Calculations on TaY2EuO7 (Cmcm) with r2SCAN yield a m*_DOS (electrons) of 11 m_e, an effective density of states in the conduction band at 300 K of 9e+20 cm^-3, an energy separation to the next conduction band of the same spin of 0.00 eV, an opposite-spin CB edge relative to the overall CB minimum of 3.10 eV, a m_h* of 2.8 m_e and a valence band DOS mass of 1.7 m_e.

With r2SCAN, we obtain for FrPbCO3F (P-6m2) a m*_DOS (electrons) of 0.66 m_e, an effective density of states in the conduction band at 300 K of 1.3e+19 cm^-3, an E_CB2 − E_CB1 of 1.94 eV, a m_h* of 0.94 m_e, a valence band DOS mass of 1.6 m_e and a N_V (300 K) of 5.2e+19 cm^-3.

With r2SCAN+rVV10, we obtain for CeCs2S3 (Cmcm) a m*_DOS (electrons) of 49 m_e, an effective density of states in the conduction band at 300 K of 8.6e+21 cm^-3, an E_CB2 − E_CB1 of 0.00 eV, a m_h* of 2.0 m_e, a valence band DOS mass of 2.7 m_e and a N_V (300 K) of 1.1e+20 cm^-3.

With r2SCAN, we obtain for CuLu2RbSe3S (Cmcm) a m*_DOS (electrons) of 0.76 m_e, an effective density of states in the conduction band at 300 K of 1.7e+19 cm^-3, an E_CB2 − E_CB1 of 0.03 eV, a m_h* of 1.1 m_e, a valence band DOS mass of 1.2 m_e and a N_V (300 K) of 3.4e+19 cm^-3.

With r2SCAN, we obtain for VNb9O25 (I-4) a m*_DOS (electrons) of 3.0 m_e, an effective density of states in the conduction band at 300 K of 1.3e+20 cm^-3, an E_CB2 − E_CB1 of 0.12 eV, a m_h* of 5.0 m_e, a valence band DOS mass of 5.5 m_e and a N_V (300 K) of 3.2e+20 cm^-3.

Calculations on Ga2PdBr8 (C2/m) with r2SCAN+rVV10 yield a m*_DOS (electrons) of 11 m_e, an effective density of states in the conduction band at 300 K of 8.6e+20 cm^-3, an E_CB2 − E_CB1 of 1.93 eV, a m_h* of 7.5 m_e, a valence band DOS mass of 10 m_e and a N_V (300 K) of 8.3e+20 cm^-3.

Calculations on Rb2NaGaCl6 (P-3m1) with r2SCAN+rVV10 yield a m*_DOS (electrons) of 0.72 m_e, an effective density of states in the conduction band at 300 K of 1.5e+19 cm^-3, an E_CB2 − E_CB1 of 2.41 eV, a m_h* of 2.6 m_e, a valence band DOS mass of 2.8 m_e and a N_V (300 K) of 1.2e+20 cm^-3.

With r2SCAN+rVV10, we obtain for Ag2RbTeBr8 (P-1) a m*_DOS (electrons) of 4.1 m_e, an effective density of states in the conduction band at 300 K of 2.1e+20 cm^-3, an energy separation to the next conduction band of the same spin of 1.85 eV, a m_h* of 3.8 m_e, a valence band DOS mass of 4.9 m_e and a N_V (300 K) of 2.8e+20 cm^-3.

Calculations on TiBaTl2F8 (P2/m) with r2SCAN yield a m*_DOS (electrons) of 13 m_e, an effective density of states in the conduction band at 300 K of 1.2e+21 cm^-3, an E_CB2 − E_CB1 of 0.04 eV, a m_h* of 2.4 m_e, a valence band DOS mass of 3.3 m_e and a N_V (300 K) of 1.5e+20 cm^-3.

Calculations on BiMoO4 (Pnc2) with r2SCAN+U yield a m*_DOS (electrons) of 2.9 m_e, an effective density of states in the conduction band at 300 K of 1.2e+20 cm^-3, an energy separation to the next conduction band of the same spin of 0.00 eV, a m_h* of 2.9 m_e, a valence band DOS mass of 4.0 m_e and a N_V (300 K) of 2e+20 cm^-3.

With r2SCAN, we obtain for MoErO4F (P21/c) a m*_DOS (electrons) of 6.4 m_e, an effective density of states in the conduction band at 300 K of 4.1e+20 cm^-3, an E_CB2 − E_CB1 of 0.00 eV, a m_h* of 3.3 m_e, a valence band DOS mass of 4.3 m_e and a N_V (300 K) of 2.2e+20 cm^-3.

Calculations on FeTe6O13 (P-1) with r2SCAN+U yield a m*_DOS (electrons) of 8.4 m_e, an effective density of states in the conduction band at 300 K of 6.1e+20 cm^-3, an energy separation to the next conduction band of the same spin of 0.01 eV, a valence band DOS mass of 21 m_e, a N_V (300 K) of 2.4e+21 cm^-3 and a splitting between the top valence band and the next same-spin band of 1.22 eV.